Calculated properties

LaCoIr (Imma, #74) | r2SCAN+rVV10 (remark: doubtful: the cells may be in different spin or electronic states, so their differences needn't come from the stated change) | ΔH_mix relative to LaIr2 (Fd-3m) and LaCo2 (Fd-3m): 9.632 meV atom⁻¹